DFT results

| Compound | Space group | System | Method | Remark | Conduction-band effective mass [m_0] |
|---|---|---|---|---|---|
| NbW2ReS8 | Pmm2 | - | LDA | - | 0.65 |
| PbZnSSe | #160 | - | revPBE | - | 0.15 |
| In$_{2}$HgS$_{4}$ | #111 | - | LDA | - | 0.15 |
| PbMgSeTe | P3m1 | at 1.5 GPa | WC | - | 0.39 |
| Sr2ZrHfO6 | Amm2 | - | PBEsol | - | 0.66 |
| ZnMg$_{2}$O$_{3}$ | #164 | -1% equibiaxial strain in (0001) | BLYP | - | 0.34 |
| AlInPAs | R3m | -0.8% biaxial strain in the (11-20) plane | LDA | - | 0.09 |
| Li$_{2}$TeO$_{3}$ | #9 | -0.5% equibiaxial strain in (100) | mBJ | - | 1.60 |
| LuZn3PAs2 | P-6m2 | -0.5% uniaxial strain along [0001] | LDA | - | 0.10 |
| ordered Li$_{0.25}$Na$_{1.75}$O | #12 | - | PBEsol | - | 0.32 |
| ordered In$_{0.5}$Ga$_{0.5}$S | #160 | - | PBE+D3(BJ) | - | 0.16 |
| TaSbO$_{5}$ | #10 | - | PBE+U | - | 0.35 |
| Sr2AlTaO6 | P4/mmm | on the lattice of Sr2ScTaO6 | PBEsol | doubtful | 0.42 |
| CdCaF$_{4}$ | #65 | - | PBE | - | 0.58 |
| BiKO$_{2}$ | #166 | - | r²SCAN+D3(BJ) | - | 0.36 |
| ordered HfSn$_{0.5}$Si$_{0.5}$O$_{4}$ | #119 | - | PBEsol+U | - | 0.54 |
| Bi2S3 | - | sheet, +6% uniaxial strain along a shortest lattice vector, other dimensions held | LDA | - | 0.13 |
| ordered GeS$_{0.125}$Se$_{0.875}$ | #8 | -0.75% uniaxial deformation along [010] | rev-vdW-DF2 | - | 0.24 |
| SnCdO$_{2}$ | #11 | at 4 GPa | PBE | - | 0.39 |
| CoRh2O4 | Fd-3m | +2% biaxial strain in the (001) plane, other dimensions held | PBEsol | doubtful: the gap is so narrow that the bands may be inverted | 0.40 |
| Al$_{4}$Ga$_{2}$PAs$_{5}$ | #8 | - | PW91 | - | 0.15 |
| CrO$_{3}$ | #40 | - | LDA | doubtful | 6.01 |
| ordered PbTi$_{0.5}$Zr$_{0.5}$O$_{3}$ | #25 | - | r2SCAN | doubtful | 1.25 |
| GaAlP2 | Pmc21 | -1.2% uniaxial strain along [001] | PBE+D3(BJ) | - | 0.31 |